When LiSrY2(BO3)3 (P321, #150) is calculated with r²SCAN, the calculated least direct gap is 4.71 eV. When LaMg2Co9 (R-3m) is calculated with r²SCAN, the volume is 13.9 Å³ per atom. We ran r²SCAN on ZrTiCSe (P-3m1) and found that its wavelength (dip in reflectance) is 400 nm and its reflectance (dip in reflectance) is 33 %. We ran r²SCAN on CaCr2O7 (P21, #4) and found that its electrons per atom (filled shells, Cr 3d) is 3.9, its band centre from the valence band top (filled shells, Cr 3d) is -3.71 eV, its electrons per atom (filled shells, O 2p) is 4.7 and its band centre from the valence band top (filled shells, O 2p) is -2.19 eV. When ScPaS3 (Cmcm, #63) is calculated with r²SCAN, the mean Bader charge (Sc) is 1.79 e, the mean Bader charge (Pa) is 2.08 e and the mean Bader charge (S) is -1.29 e. When Nd2Re3B6 (C2/c, #15) is calculated with r²SCAN, the resistivity times mean free path along worst axis is 40.0 ×10⁻¹⁶ Ω m². When YRuAl4 (Pmma, #51) is calculated with r²SCAN, the absorption of a small sphere in water (400 to 700 nm) is 14 μm²/μm³ and the absorption of a small sphere in water (700 to 1350 nm) is 4.5 μm²/μm³. We ran r2SCAN shifted to the HSE06 gap + spin-orbit coupling on CaBi2O4 (Imma) and found that its refractive index at long wavelengths is 2.48, its electronic permittivity is 6.13, its refractive index at 589 nm is 2.83, its birefringence at long wavelengths is 0.102, its birefringence at 589 nm is 0.250 and its onset of direct absorption at 1 per μm is 2.25 eV. We ran r²SCAN on Ti4Pt2O (Fd-3m, #227) and found that its states at the Fermi level per eV per atom of its element (Ti 3d) is 1.09, its states at the Fermi level per eV per atom of its element (Pt 5d) is 0.34 and its states at the Fermi level per eV per atom of its element (O 2p) is 0.037. We ran r²SCAN on Co7B3 (P63mc) (remark: metallic, and in good metals electrons carry most of the heat) and found that its bulk over shear modulus is 2.26, its longitudinal sound speed is 6.98 km/s, its transverse sound speed is 3.68 km/s, its mean sound speed is 4.11 km/s, its Debye temperature is 589 K and its minimum lattice thermal conductivity is 1.8 W/(m K). We ran r2SCAN+U on Rb3La3PuO8 (R-3m) and found that its mean Bader charge (Rb) is 0.82 e, its mean Bader charge (La) is 2.07 e, its mean Bader charge (Pu) is 2.35 e and its mean Bader charge (O) is -1.38 e. We ran r2SCAN shifted to the HSE06 gap on Cs3NaPb4 (Cmcm, #63) and found that its refractive index at long wavelengths is 3.46, its electronic permittivity is 11.9, its refractive index at 589 nm is 3.76, its birefringence at long wavelengths is 0.500, its birefringence at 589 nm is 0.946 and its onset of direct absorption at 1 per μm is 1.11 eV.